DFT results

vdW-DF-cx predicts that manganese substituting for tungsten (14-fold site) in cubic TaW7 (Pm-3) (7.14% Mn doping) has a DOS near EF (about ±0.4 eV) of 0.581 states/eV per atom.